| Crystal | Symmetry | System | Theory | Intrinsic resistivity at 300 K [micro-ohm cm] | experiment |
|---|---|---|---|---|---|
| Ta2W4Ru | R-3m, No. 166 | - | DFT-PBEsol | 18 | - |
| WNbGe2Si2 | Cm, No. 8 | - | DFT-PBEsol | 16 | - |
| CoIrSi4 | R-3m, No. 166 | - | DFT-PBEsol | 25 | - |
| PtCd2 | Cmcm, No. 63 | with the lattice vectors of PtAg2 | DFT-r2SCAN | 5 | - |
| γ-titanium monoaluminide | - | - | DFT-PBEsol | 19 | TiAl (phase not stated): resistivity = 48.5 μΩ cm (fused sample) |
| BaMg4La | F-43m | - | DFT-r2SCAN | 59 | - |
| ScSnO2 | R-3m, No. 166 | - | DFT-r2SCAN | 12 | - |
| TaW5Nb2 | I4/mmm | on the lattice of TaW5Mo2 | DFT-r2SCAN | 4 | - |
| YNb2Ge2 | I4/mmm, No. 139 | - | DFT-PBEsol | 12 | - |
| PtZn3 | P63/mmc, No. 194 | - | DFT-PBEsol | 9 | - |
| HfTiNbPd | P4mm | - | DFT-PBEsol | 24 | - |
| Nb6CN2 | P-31m | - | DFT-r2SCAN | 26 | - |